Relaxed structures from a DFT study of Li on Ga's site next to Mg on Ga's site in GaN (P63mc)

They can include metastable forms and reference structures, such as a clean host or a free molecule. Learned potentials proposed many of the starting structures, and made any amorphous part.

A periodic cell (Ga148LiMgN150, charge -1, net moment 2 μB), relaxed in DD-r2SCAN (18.4% exact exchange):
300
Lattice="15.8551 0 0 -7.9275 13.7309 0 0 0 15.4707" pbc="T T T"
Ga 3.168 1.835 0.001
Ga 9.517 1.837 0.002
Ga 12.686 1.829 0.001
Ga 7.927 4.577 -0.001
Ga 11.095 4.57 0.002
Ga 0.012 7.263 0.001
Ga 1.644 10.089 0.001
Ga 7.922 10.07 0.001
N 0.001 1.828 1.945
N 3.17 1.83 1.947
N 6.342 1.832 1.943
N 9.516 1.833 1.948
N 12.686 1.829 1.947
N -1.586 4.571 1.946
N 1.587 4.572 1.945
N 4.757 4.576 1.945
N 7.927 4.577 1.945
N 11.098 4.573 1.948
N -3.174 7.316 1.948
N 3.173 7.322 1.944
N 6.342 7.323 1.945
N 9.512 7.322 1.943
N -4.758 10.067 1.945
N 4.762 10.07 1.945
N 7.927 10.07 1.947
N -6.341 12.815 1.944
N -3.17 12.818 1.945
N 0.004 12.821 1.948
N 3.176 12.818 1.946
N 6.344 12.816 1.945
N 0.003 7.31 1.952
N -1.578 10.065 2
N 1.598 10.073 1.952
Ga 1.587 0.913 2.577
Ga 4.758 0.912 2.575
Ga 7.928 0.915 2.576
Ga 11.1 0.916 2.579
Ga 14.271 0.914 2.578
Ga 0.001 3.66 2.577
Ga 3.172 3.66 2.579
Ga 6.342 3.661 2.576
Ga 9.513 3.662 2.58
Ga 12.684 3.66 2.579
Ga -1.589 6.405 2.576
Ga 1.589 6.404 2.579
Ga 4.756 6.408 2.576
Ga 7.928 6.408 2.576
Ga 11.099 6.407 2.576
Ga -3.155 9.157 2.572
Ga -0.007 9.157 2.572
Ga 3.176 9.152 2.579
Ga 6.343 9.154 2.579
Ga 9.516 9.154 2.575
Ga -4.751 11.897 2.571
Ga -1.581 11.884 2.572
Ga 1.586 11.904 2.576
Ga 4.758 11.9 2.577
Ga 7.93 11.9 2.577
N 1.585 0.915 4.523
N 4.756 0.918 4.522
N 7.928 0.919 4.523
N 11.099 0.916 4.524
N 14.27 0.915 4.524
N 0.001 3.66 4.523
N 3.171 3.661 4.524
N 6.341 3.663 4.522
N 9.512 3.662 4.525
N 12.684 3.66 4.524
N -1.585 6.405 4.523
N 1.588 6.404 4.524
N 4.757 6.407 4.522
N 7.926 6.407 4.522
N 11.095 6.405 4.523
N -3.177 9.149 4.53
N 0.01 9.148 4.528
N 3.175 9.153 4.524
N 6.342 9.153 4.524
N 9.51 9.153 4.522
N -4.757 11.9 4.52
N -1.584 11.907 4.53
N 1.588 11.901 4.523
N 4.758 11.9 4.523
N 7.927 11.9 4.523
Ga -1.582 10.067 5.141
Ga 0 1.831 5.157
Ga 3.171 1.831 5.155
Ga 6.342 1.831 5.154
Ga 9.513 1.831 5.156
Ga 12.684 1.83 5.158
Ga -1.585 4.577 5.156
Ga 1.585 4.577 5.158
Ga 4.756 4.578 5.157
Ga 7.926 4.577 5.156
Ga 11.098 4.576 5.156
Ga -3.172 7.321 5.153
Ga 0.002 7.323 5.156
Ga 3.171 7.323 5.158
Ga 6.341 7.323 5.157
Ga 9.512 7.322 5.154
Ga -4.756 10.068 5.151
Ga 1.586 10.067 5.156
Ga 4.756 10.069 5.158
Ga 7.927 10.069 5.155
Ga -6.341 12.815 5.154
Ga -3.17 12.816 5.151
Ga 0.001 12.817 5.153
Ga 3.171 12.815 5.156
Ga 6.342 12.815 5.157
N -0.001 1.831 7.102
N 3.169 1.833 7.1
N 6.341 1.833 7.099
N 9.514 1.832 7.1
N 12.684 1.83 7.101
N -1.586 4.575 7.099
N 1.584 4.577 7.101
N 4.755 4.578 7.101
N 7.926 4.578 7.101
N 11.098 4.575 7.1
N -3.173 7.318 7.097
N 0 7.322 7.1
N 3.17 7.324 7.1
N 6.34 7.323 7.101
N 9.511 7.322 7.099
N -4.762 10.07 7.097
N -1.585 10.068 7.096
N 1.586 10.07 7.1
N 4.755 10.07 7.101
N 7.925 10.07 7.1
N -6.344 12.817 7.099
N -3.175 12.819 7.097
N 0.003 12.819 7.097
N 3.172 12.816 7.099
N 6.341 12.816 7.102
Ga 1.584 0.916 7.735
Ga 4.756 0.918 7.731
Ga 7.928 0.917 7.733
Ga 11.098 0.914 7.736
Ga 14.269 0.915 7.737
Ga -0.001 3.663 7.738
Ga 3.169 3.664 7.736
Ga 6.34 3.663 7.736
Ga 9.512 3.662 7.734
Ga 12.685 3.662 7.736
Ga -1.584 6.408 7.737
Ga 1.583 6.41 7.741
Ga 4.753 6.41 7.738
Ga 7.925 6.408 7.736
Ga 11.097 6.407 7.733
Ga -3.174 9.151 7.718
Ga 0.003 9.152 7.738
Ga 3.167 9.155 7.741
Ga 6.338 9.154 7.736
Ga 9.51 9.153 7.731
Ga -4.758 11.901 7.729
Ga -1.584 11.903 7.718
Ga 1.586 11.898 7.737
Ga 4.754 11.9 7.738
Ga 7.926 11.9 7.735
N 1.584 0.916 9.678
N 4.755 0.92 9.675
N 7.926 0.921 9.675
N 11.098 0.917 9.678
N 14.269 0.915 9.68
N -0.002 3.662 9.681
N 3.169 3.663 9.678
N 6.34 3.663 9.679
N 9.51 3.663 9.677
N 12.682 3.661 9.678
N -1.589 6.406 9.671
N 1.584 6.41 9.677
N 4.754 6.409 9.68
N 7.924 6.408 9.679
N 11.093 6.406 9.675
N -3.18 9.149 9.663
N -0.001 9.154 9.685
N 3.168 9.154 9.677
N 6.339 9.154 9.678
N 9.508 9.152 9.674
N -4.759 11.901 9.672
N -1.586 11.91 9.663
N 1.585 11.904 9.671
N 4.755 11.901 9.681
N 7.927 11.901 9.678
Ga -0.001 1.833 10.315
Ga 3.169 1.834 10.312
Ga 6.342 1.832 10.314
Ga 9.513 1.832 10.312
Ga 12.683 1.831 10.315
Ga -1.587 4.581 10.32
Ga 1.583 4.584 10.32
Ga 4.753 4.58 10.315
Ga 7.926 4.578 10.314
Ga 11.098 4.576 10.312
Ga -3.17 7.316 10.306
Ga 3.164 7.327 10.319
Ga 6.338 7.324 10.315
Ga 9.511 7.322 10.314
Ga -4.76 10.069 10.302
Ga -1.585 10.069 10.255
Ga 4.749 10.068 10.32
Ga 7.924 10.069 10.312
Ga -6.343 12.816 10.313
Ga -3.173 12.819 10.302
Ga 0.006 12.818 10.306
Ga 3.166 12.814 10.32
Ga 6.339 12.815 10.315
Ga -0.005 7.32 10.359
Ga 1.585 10.074 10.359
N -3.181 7.3 12.244
N -4.775 10.073 12.241
N -1.791 10.188 12.189
N -3.184 12.829 12.241
N 0.015 12.835 12.244
N 0 1.828 12.259
N 3.169 1.831 12.255
N 6.343 1.834 12.258
N 9.517 1.838 12.255
N 12.685 1.83 12.258
N -1.598 4.558 12.261
N 1.592 4.565 12.259
N 4.757 4.578 12.259
N 7.926 4.578 12.258
N 11.094 4.57 12.255
N -0.017 7.26 12.254
N 3.169 7.324 12.26
N 6.341 7.322 12.259
N 9.51 7.321 12.258
N 1.632 10.115 12.254
N 4.77 10.069 12.259
N 7.926 10.07 12.255
N -6.342 12.815 12.257
N 3.181 12.836 12.261
N 6.344 12.816 12.259
Li 0.086 9.104 12.811
Ga 1.585 0.916 12.891
Ga 4.753 0.927 12.894
Ga 7.936 0.924 12.894
Ga 11.101 0.919 12.893
Ga 14.269 0.915 12.891
Ga -0.002 3.666 12.888
Ga 3.169 3.664 12.892
Ga 6.34 3.665 12.893
Ga 9.511 3.662 12.893
Ga 12.681 3.657 12.893
Ga -1.569 6.409 12.888
Ga 1.558 6.422 12.88
Ga 4.747 6.413 12.891
Ga 7.924 6.407 12.893
Ga 11.095 6.395 12.894
Ga -3.237 9.099 12.919
Ga 3.145 9.17 12.88
Ga 6.339 9.154 12.892
Ga 9.501 9.151 12.894
Ga -4.756 11.899 12.892
Ga 1.592 11.885 12.888
Ga 4.752 11.899 12.888
Ga 7.927 11.9 12.891
Ga -1.571 11.984 12.919
N 1.585 0.915 14.837
N 4.746 0.938 14.835
N 7.94 0.938 14.837
N 11.102 0.922 14.839
N 14.27 0.915 14.837
N -0.001 3.657 14.837
N 3.174 3.659 14.837
N 6.342 3.665 14.837
N 9.511 3.663 14.837
N 12.68 3.655 14.839
N -1.594 6.393 14.842
N 1.602 6.383 14.835
N 4.759 6.406 14.838
N 7.924 6.406 14.837
N 11.085 6.385 14.837
N -3.266 9.096 14.808
N 3.2 9.151 14.835
N 6.345 9.152 14.837
N 9.488 9.152 14.835
N -4.756 11.9 14.835
N 1.594 11.914 14.842
N 4.76 11.903 14.837
N 7.927 11.901 14.837
N -1.583 12.011 14.808
N 0.081 9.107 14.985
Mg -1.641 10.101 15.426
Ga 0 1.829 15.469
Ga 6.344 1.832 15.466
Ga -1.59 4.57 15.469
Ga 1.59 4.566 15.467
Ga 4.756 4.578 15.469
Ga -3.183 7.317 15.468
Ga 3.17 7.323 15.464
Ga 6.341 7.323 15.469
Ga 9.513 7.321 15.466
Ga -4.767 10.055 15.464
Ga 4.768 10.07 15.467
Ga -6.338 12.813 15.468
Ga -3.164 12.831 15.464
Ga -0.001 12.828 15.468
Ga 3.174 12.823 15.469
Ga 6.343 12.816 15.469

A periodic cell (Ga148LiMgN150, charge -2, net moment 1 μB), relaxed in DD-r2SCAN (18.4% exact exchange):
300
Lattice="15.8551 0 0 -7.9275 13.7309 0 0 0 15.4707" pbc="T T T"
Ga 3.168 1.834 0
Ga 9.514 1.835 -0.001
Ga 12.684 1.831 -0.001
Ga 11.095 4.573 -0.001
Ga 7.923 10.07 0
N -0.001 1.829 1.945
N 3.169 1.831 1.948
N 6.342 1.832 1.943
N 9.515 1.833 1.948
N 12.685 1.83 1.947
N -1.587 4.571 1.944
N 1.587 4.571 1.946
N 4.757 4.576 1.946
N 7.927 4.577 1.946
N 11.097 4.574 1.948
N -3.175 7.317 1.942
N 0.003 7.307 1.949
N 3.173 7.321 1.944
N 6.343 7.323 1.946
N 9.511 7.322 1.943
N -4.762 10.069 1.94
N 1.601 10.074 1.949
N 4.763 10.07 1.946
N 7.926 10.071 1.948
N -6.344 12.816 1.943
N -3.173 12.82 1.94
N 0.003 12.821 1.942
N 3.175 12.819 1.944
N 6.343 12.816 1.945
N -1.581 10.066 1.988
Ga 1.586 0.913 2.576
Ga 4.757 0.91 2.572
Ga 7.927 0.911 2.572
Ga 11.098 0.915 2.577
Ga 14.27 0.915 2.577
Ga -0.001 3.662 2.575
Ga 3.171 3.66 2.578
Ga 6.342 3.659 2.576
Ga 9.513 3.661 2.579
Ga 12.684 3.662 2.577
Ga -1.59 6.409 2.571
Ga 1.587 6.405 2.577
Ga 4.756 6.408 2.575
Ga 7.929 6.409 2.576
Ga 11.102 6.41 2.572
Ga -3.154 9.161 2.56
Ga -0.01 9.16 2.558
Ga 3.174 9.153 2.577
Ga 6.344 9.154 2.578
Ga 9.518 9.156 2.572
Ga -4.751 11.897 2.566
Ga -1.583 11.882 2.56
Ga 1.582 11.903 2.571
Ga 4.756 11.9 2.575
Ga 7.929 11.901 2.576
N 1.584 0.916 4.522
N 4.755 0.918 4.521
N 7.928 0.918 4.521
N 11.099 0.916 4.523
N 14.269 0.915 4.524
N 0 3.66 4.522
N 3.171 3.661 4.524
N 6.342 3.662 4.522
N 9.512 3.662 4.524
N 12.684 3.661 4.523
N -1.586 6.406 4.52
N 1.588 6.405 4.523
N 4.757 6.407 4.522
N 7.926 6.407 4.522
N 11.096 6.405 4.521
N -3.177 9.15 4.522
N 0.009 9.148 4.519
N 3.175 9.153 4.523
N 6.342 9.153 4.524
N 9.51 9.153 4.521
N -4.758 11.901 4.517
N -1.585 11.907 4.522
N 1.587 11.901 4.52
N 4.757 11.901 4.522
N 7.926 11.901 4.522
Ga -1.583 10.067 5.137
Ga 0 1.831 5.158
Ga 3.171 1.83 5.155
Ga 6.342 1.829 5.154
Ga 9.512 1.83 5.156
Ga 12.683 1.831 5.158
Ga -1.585 4.58 5.156
Ga 1.585 4.578 5.158
Ga 4.756 4.577 5.157
Ga 7.927 4.577 5.157
Ga 11.098 4.578 5.156
Ga -3.171 7.326 5.152
Ga 0 7.327 5.155
Ga 3.17 7.324 5.157
Ga 6.341 7.323 5.157
Ga 9.514 7.324 5.154
Ga -4.753 10.068 5.151
Ga 1.582 10.067 5.155
Ga 4.755 10.069 5.158
Ga 7.928 10.069 5.155
Ga -6.34 12.814 5.154
Ga -3.168 12.813 5.151
Ga -0.003 12.814 5.152
Ga 3.168 12.814 5.156
Ga 6.341 12.815 5.158
N -0.001 1.832 7.102
N 3.169 1.832 7.099
N 6.341 1.832 7.098
N 9.513 1.831 7.1
N 12.683 1.831 7.102
N -1.586 4.576 7.098
N 1.584 4.577 7.1
N 4.756 4.578 7.101
N 7.926 4.577 7.101
N 11.098 4.577 7.1
N -3.172 7.321 7.095
N 0 7.324 7.096
N 3.171 7.323 7.098
N 6.341 7.323 7.101
N 9.511 7.323 7.098
N -4.759 10.07 7.095
N -1.585 10.069 7.087
N 1.584 10.069 7.096
N 4.755 10.07 7.1
N 7.925 10.07 7.099
N -6.344 12.817 7.098
N -3.174 12.817 7.095
N 0.001 12.817 7.095
N 3.171 12.816 7.098
N 6.34 12.816 7.102
Ga 1.585 0.915 7.736
Ga 4.756 0.913 7.734
Ga 7.926 0.912 7.735
Ga 11.097 0.913 7.738
Ga 14.268 0.916 7.738
Ga -0.002 3.665 7.74
Ga 3.168 3.663 7.737
Ga 6.34 3.661 7.737
Ga 9.513 3.661 7.736
Ga 12.685 3.664 7.738
Ga -1.584 6.412 7.739
Ga 1.581 6.413 7.741
Ga 4.752 6.41 7.739
Ga 7.927 6.409 7.737
Ga 11.101 6.41 7.735
Ga -3.166 9.156 7.733
Ga 3.164 9.155 7.741
Ga 6.339 9.155 7.737
Ga 9.514 9.155 7.734
Ga -4.755 11.899 7.733
Ga -1.585 11.894 7.733
Ga 1.582 11.896 7.739
Ga 4.752 11.899 7.74
Ga 7.927 11.9 7.736
Ga -0.005 9.156 7.753
N 1.583 0.916 9.679
N 4.754 0.92 9.673
N 7.926 0.92 9.674
N 11.098 0.916 9.678
N 14.268 0.916 9.681
N -0.002 3.663 9.681
N 3.17 3.663 9.678
N 6.341 3.663 9.679
N 9.512 3.662 9.678
N 12.683 3.662 9.678
N -1.589 6.407 9.669
N 1.587 6.408 9.673
N 4.757 6.407 9.68
N 7.926 6.408 9.679
N 11.093 6.406 9.674
N -3.177 9.152 9.665
N -0.006 9.157 9.683
N 3.171 9.152 9.673
N 6.34 9.154 9.678
N 9.507 9.153 9.673
N -4.76 11.902 9.672
N -1.587 11.906 9.665
N 1.584 11.903 9.669
N 4.754 11.9 9.681
N 7.925 11.901 9.679
Ga -0.001 1.835 10.317
Ga 3.171 1.832 10.315
Ga 6.341 1.828 10.315
Ga 9.51 1.829 10.315
Ga 12.681 1.832 10.317
Ga -1.587 4.588 10.323
Ga 1.583 4.587 10.322
Ga 4.754 4.578 10.316
Ga 7.927 4.577 10.315
Ga 11.098 4.58 10.315
Ga -3.167 7.327 10.313
Ga 3.163 7.327 10.319
Ga 6.339 7.324 10.316
Ga 9.514 7.325 10.315
Ga -4.753 10.067 10.315
Ga 4.747 10.066 10.322
Ga 7.926 10.068 10.315
Ga -6.34 12.814 10.316
Ga -3.168 12.813 10.315
Ga -0.002 12.81 10.313
Ga 3.161 12.811 10.323
Ga 6.338 12.814 10.317
Ga -0.003 7.331 10.362
Ga -1.592 10.073 10.367
Ga 1.577 10.068 10.362
N -0.001 7.244 12.25
N -3.18 7.311 12.245
N -4.793 10.073 12.245
N 1.653 10.109 12.25
N -3.192 12.845 12.245
N 0.006 12.829 12.245
N -0.002 1.831 12.26
N 3.167 1.835 12.256
N 6.342 1.836 12.258
N 9.512 1.837 12.257
N 12.682 1.832 12.259
N -1.599 4.561 12.261
N 1.596 4.561 12.26
N 4.759 4.576 12.259
N 7.926 4.577 12.258
N 11.093 4.574 12.257
N 3.177 7.319 12.259
N 6.344 7.32 12.259
N 9.509 7.321 12.258
N -1.676 10.121 12.251
N 4.776 10.067 12.26
N 7.922 10.07 12.256
N -6.349 12.819 12.258
N 3.178 12.835 12.261
N 6.341 12.817 12.26
Li -0.021 9.166 12.711
Ga 1.585 0.917 12.889
Ga 4.752 0.917 12.892
Ga 7.927 0.907 12.892
Ga 11.096 0.917 12.891
Ga 14.267 0.917 12.889
Ga -0.002 3.671 12.886
Ga 3.17 3.662 12.891
Ga 6.342 3.661 12.892
Ga 9.512 3.662 12.892
Ga 12.681 3.662 12.891
Ga -1.566 6.428 12.879
Ga 1.561 6.423 12.878
Ga 4.75 6.411 12.891
Ga 7.928 6.408 12.892
Ga 11.105 6.412 12.892
Ga -3.168 9.162 12.885
Ga 3.145 9.167 12.878
Ga 6.341 9.154 12.891
Ga 9.509 9.156 12.892
Ga -4.75 11.896 12.882
Ga -1.591 11.893 12.885
Ga 1.577 11.873 12.879
Ga 4.747 11.897 12.886
Ga 7.926 11.899 12.889
N 1.582 0.917 14.837
N 4.744 0.942 14.837
N 7.939 0.939 14.837
N 11.101 0.922 14.839
N 14.268 0.916 14.837
N -0.001 3.658 14.837
N 3.175 3.659 14.838
N 6.343 3.665 14.838
N 9.511 3.662 14.838
N 12.679 3.655 14.839
N -1.593 6.394 14.838
N 1.608 6.378 14.835
N 4.761 6.405 14.839
N 7.925 6.405 14.838
N 11.084 6.385 14.837
N -3.273 9.099 14.797
N 3.207 9.149 14.835
N 6.346 9.151 14.838
N 9.483 9.151 14.837
N -4.761 11.903 14.832
N 1.593 11.913 14.838
N 4.759 11.903 14.837
N 7.924 11.902 14.837
N -1.589 12.016 14.797
N 0.087 9.103 15.02
Mg -1.635 10.098 15.391
Ga -0.001 1.831 15.467
Ga 6.343 1.829 15.463
Ga -1.591 4.576 15.464
Ga 1.591 4.566 15.466
Ga 4.757 4.577 15.468
Ga 7.928 4.577 15.468
Ga -3.182 7.331 15.453
Ga 0.015 7.262 15.463
Ga 3.17 7.323 15.462
Ga 6.342 7.323 15.468
Ga 9.515 7.323 15.463
Ga -4.762 10.055 15.452
Ga 1.645 10.087 15.463
Ga 4.769 10.069 15.466
Ga -6.337 12.812 15.464
Ga -3.161 12.828 15.452
Ga -0.012 12.821 15.453
Ga 3.169 12.821 15.464
Ga 6.341 12.816 15.467

A periodic cell (Ga148LiMgN150, charge -3), relaxed in DD-r2SCAN (18.4% exact exchange):
300
Lattice="15.8551 0 0 -7.9275 13.7309 0 0 0 15.4707" pbc="T T T"
Ga 3.168 1.834 0
Ga 12.683 1.831 -0.001
Ga 7.923 10.069 0
N -0.001 1.829 1.945
N 3.168 1.831 1.949
N 6.342 1.833 1.944
N 9.515 1.834 1.948
N 12.685 1.83 1.948
N -1.588 4.569 1.944
N 1.588 4.568 1.946
N 4.758 4.576 1.946
N 7.927 4.577 1.947
N 11.096 4.573 1.948
N -3.176 7.317 1.942
N 3.174 7.321 1.942
N 6.343 7.322 1.946
N 9.511 7.322 1.944
N -4.767 10.07 1.943
N 4.766 10.071 1.946
N 7.925 10.071 1.949
N -6.345 12.817 1.944
N -3.177 12.824 1.943
N 0.003 12.822 1.942
N 3.177 12.821 1.944
N 6.343 12.817 1.945
N 0.003 7.298 1.955
N -1.598 10.076 2.014
N 1.609 10.079 1.955
Ga -0.01 9.159 2.517
Ga 1.585 0.914 2.575
Ga 4.757 0.91 2.572
Ga 7.927 0.908 2.57
Ga 11.098 0.913 2.574
Ga 14.27 0.915 2.576
Ga -0.001 3.664 2.572
Ga 3.169 3.661 2.576
Ga 6.341 3.66 2.575
Ga 9.514 3.661 2.577
Ga 12.686 3.663 2.574
Ga -1.582 6.413 2.563
Ga 1.579 6.41 2.567
Ga 4.752 6.41 2.571
Ga 7.929 6.409 2.575
Ga 11.105 6.412 2.57
Ga -3.156 9.162 2.562
Ga 3.166 9.158 2.567
Ga 6.341 9.155 2.576
Ga 9.517 9.156 2.572
Ga -4.75 11.896 2.566
Ga -1.585 11.882 2.562
Ga 1.583 11.894 2.563
Ga 4.754 11.899 2.572
Ga 7.928 11.9 2.575
N 1.584 0.916 4.524
N 4.755 0.919 4.522
N 7.928 0.921 4.52
N 11.099 0.917 4.523
N 14.27 0.915 4.524
N 0 3.659 4.521
N 3.172 3.661 4.524
N 6.342 3.662 4.523
N 9.512 3.662 4.525
N 12.683 3.66 4.523
N -1.59 6.403 4.519
N 1.591 6.402 4.52
N 4.76 6.406 4.52
N 7.927 6.407 4.523
N 11.094 6.404 4.52
N -3.184 9.148 4.526
N 0.008 9.149 4.507
N 3.179 9.152 4.52
N 6.343 9.153 4.524
N 9.508 9.153 4.522
N -4.759 11.901 4.519
N -1.587 11.914 4.526
N 1.587 11.905 4.519
N 4.758 11.901 4.521
N 7.926 11.901 4.524
Ga -3.171 7.325 5.149
Ga 0.001 7.33 5.139
Ga 3.17 7.324 5.15
Ga -1.58 10.066 5.122
Ga 1.579 10.065 5.139
Ga -0.001 12.814 5.149
Ga 0 1.832 5.157
Ga 3.172 1.831 5.156
Ga 6.342 1.829 5.154
Ga 9.512 1.829 5.155
Ga 12.683 1.831 5.157
Ga -1.585 4.581 5.152
Ga 1.585 4.579 5.154
Ga 4.756 4.578 5.155
Ga 7.927 4.577 5.157
Ga 11.099 4.578 5.155
Ga 6.341 7.323 5.155
Ga 9.514 7.324 5.154
Ga -4.754 10.067 5.152
Ga 4.754 10.068 5.154
Ga 7.928 10.068 5.156
Ga -6.339 12.814 5.155
Ga -3.168 12.814 5.152
Ga 3.167 12.813 5.152
Ga 6.34 12.814 5.157
N -0.001 1.831 7.102
N 3.17 1.832 7.1
N 6.341 1.832 7.098
N 9.513 1.832 7.1
N 12.684 1.831 7.102
N -1.586 4.574 7.095
N 1.585 4.574 7.096
N 4.756 4.577 7.1
N 7.927 4.577 7.102
N 11.098 4.576 7.1
N -3.174 7.32 7.091
N 0 7.322 7.084
N 3.173 7.321 7.091
N 6.342 7.323 7.1
N 9.511 7.322 7.098
N -4.761 10.071 7.096
N -1.586 10.069 7.076
N 1.586 10.07 7.084
N 4.758 10.071 7.096
N 7.926 10.07 7.1
N -6.344 12.817 7.1
N -3.175 12.818 7.096
N 0.001 12.819 7.091
N 3.174 12.817 7.095
N 6.341 12.816 7.102
Ga 1.585 0.915 7.738
Ga 4.757 0.912 7.737
Ga 7.927 0.91 7.736
Ga 11.097 0.912 7.738
Ga 14.268 0.916 7.739
Ga -0.001 3.666 7.74
Ga 3.168 3.664 7.738
Ga 6.34 3.66 7.738
Ga 9.514 3.661 7.738
Ga 12.686 3.664 7.738
Ga -1.583 6.413 7.731
Ga 1.581 6.413 7.733
Ga 4.751 6.41 7.738
Ga 7.927 6.41 7.738
Ga 11.102 6.411 7.736
Ga -3.163 9.156 7.729
Ga -0.004 9.156 7.738
Ga 3.164 9.154 7.733
Ga 6.338 9.155 7.738
Ga 9.516 9.155 7.737
Ga -4.754 11.898 7.736
Ga -1.584 11.892 7.729
Ga 1.582 11.895 7.731
Ga 4.752 11.898 7.74
Ga 7.927 11.9 7.738
N 1.584 0.916 9.68
N 4.755 0.919 9.675
N 7.927 0.92 9.675
N 11.098 0.916 9.678
N 14.269 0.916 9.681
N -0.001 3.664 9.68
N 3.17 3.662 9.678
N 6.341 3.662 9.68
N 9.512 3.662 9.679
N 12.683 3.661 9.678
N -1.592 6.405 9.658
N 1.592 6.407 9.66
N 4.758 6.406 9.679
N 7.927 6.408 9.68
N 11.094 6.406 9.675
N 3.175 9.149 9.66
N -3.176 9.15 9.657
N -0.003 9.155 9.662
N 6.341 9.154 9.678
N 9.509 9.153 9.675
N -4.758 11.901 9.674
N -1.585 11.906 9.657
N 1.584 11.906 9.658
N 4.754 11.9 9.68
N 7.926 11.901 9.68
Ga 0 1.836 10.319
Ga 3.173 1.832 10.318
Ga 6.342 1.827 10.318
Ga 9.511 1.827 10.317
Ga 12.681 1.832 10.319
Ga -1.585 4.593 10.325
Ga 1.583 4.592 10.324
Ga 4.753 4.579 10.318
Ga 7.927 4.577 10.316
Ga 11.1 4.58 10.317
Ga -3.163 7.329 10.313
Ga 3.16 7.329 10.318
Ga 6.338 7.325 10.318
Ga 9.516 7.325 10.318
Ga -4.745 10.065 10.319
Ga 4.742 10.063 10.324
Ga 7.927 10.067 10.318
Ga -6.338 12.813 10.319
Ga -3.162 12.808 10.319
Ga -0.001 12.805 10.313
Ga 3.157 12.807 10.325
Ga 6.337 12.813 10.319
Ga -0.002 7.334 10.352
Ga -1.581 10.066 10.365
Ga 1.575 10.065 10.352
N 0 7.223 12.217
N -3.178 7.312 12.243
N -4.789 10.07 12.247
N -1.676 10.121 12.232
N 1.672 10.119 12.217
N -3.189 12.843 12.247
N 0.005 12.827 12.243
N -0.002 1.83 12.26
N 3.169 1.834 12.258
N 6.343 1.835 12.26
N 9.512 1.836 12.258
N 12.682 1.832 12.26
N -1.601 4.56 12.26
N 1.599 4.56 12.259
N 4.76 4.576 12.26
N 7.927 4.577 12.259
N 11.093 4.575 12.258
N 3.177 7.319 12.255
N 6.344 7.32 12.26
N 9.509 7.32 12.26
N 4.778 10.066 12.259
N 7.924 10.069 12.258
N -6.347 12.818 12.259
N 3.178 12.837 12.26
N 6.341 12.817 12.26
Ga 1.586 0.916 12.891
Ga 4.754 0.913 12.895
Ga 7.928 0.901 12.894
Ga 11.096 0.914 12.894
Ga 14.267 0.917 12.891
Ga -0.001 3.676 12.886
Ga 3.169 3.663 12.894
Ga 6.341 3.66 12.894
Ga 9.513 3.661 12.894
Ga 12.684 3.664 12.894
Ga -1.556 6.437 12.883
Ga 1.552 6.434 12.886
Ga 4.745 6.414 12.893
Ga 7.928 6.409 12.894
Ga 11.111 6.415 12.894
Li 0.007 9.15 12.9
Ga -3.148 9.165 12.892
Ga 3.132 9.169 12.886
Ga 6.34 9.155 12.894
Ga 9.514 9.157 12.895
Ga -4.745 11.893 12.884
Ga -1.584 11.874 12.892
Ga 1.574 11.86 12.883
Ga 4.743 11.893 12.886
Ga 7.927 11.898 12.891
N 1.582 0.916 14.838
N 4.743 0.939 14.839
N 7.938 0.937 14.838
N 11.102 0.92 14.841
N 14.269 0.915 14.838
N -0.001 3.656 14.837
N 3.174 3.657 14.841
N 6.343 3.664 14.84
N 9.512 3.662 14.839
N 12.682 3.656 14.841
N -1.59 6.397 14.837
N 1.604 6.377 14.836
N 4.762 6.405 14.839
N 7.925 6.405 14.84
N 11.085 6.387 14.838
N -3.265 9.105 14.803
N 3.207 9.152 14.836
N 6.347 9.153 14.841
N 9.486 9.153 14.839
N -4.762 11.903 14.834
N 1.593 11.909 14.837
N 4.76 11.903 14.837
N 7.925 11.902 14.838
N -1.591 12.005 14.803
N 0.075 9.11 14.886
Ga -3.169 7.335 15.449
Ga 0.014 7.367 15.431
Ga 1.555 10.035 15.431
Mg -1.564 10.057 15.403
Ga -0.01 12.808 15.449
Ga -0.001 1.834 15.466
Ga 6.343 1.825 15.463
Ga 9.515 1.831 15.469
Ga -1.584 4.59 15.461
Ga 1.586 4.58 15.464
Ga 4.754 4.578 15.466
Ga 7.928 4.576 15.468
Ga 11.099 4.575 15.469
Ga 3.158 7.33 15.454
Ga 6.339 7.324 15.466
Ga 9.518 7.325 15.463
Ga -4.751 10.054 15.453
Ga 4.754 10.067 15.464
Ga -6.336 12.812 15.464
Ga -3.155 12.818 15.453
Ga 3.16 12.807 15.461
Ga 6.339 12.815 15.466
